Simulation summary

formula & symmetry & system & method & remark & formation energy [eV] \\
\hline
Zr₆MnS₂ & P31m & neutral vacant S site, 27-site supercell, all Δμ = 0 relative to the elemental phases & HSE06 & doubtful: it includes the strain energy of another functional's geometry & 4.81 \\
In₂Ga₃P₃S₃ & Pm & neutral vacant Ga site (next to 3 P and 1 S), 33-site supercell, all Δμ = 0 relative to the elemental phases & BEEF-vdW & doubtful: it includes the strain energy of another functional's geometry & 3.87 \\